Computed values

With PET-MAD-S 1.6 (machine-learned potential), we obtain for monoclinic Y2Al3S6 in C2 (remark: doubtful: the cell and its end members may not have kept one structure) an alloy formation enthalpy from the C2/m parent compounds Al5S6 and Y5S6 of 68.17 meV atom⁻¹.